We ran r²SCAN on Ga3Sm5 (I4/mcm) (remark: 4f levels left out) and found that its calculated band-gap energy is 0.0 eV. We ran r2SCAN+rVV10 on La6P2OSe3 (C2/m) and found that its calculated band-gap energy is 0.0 eV.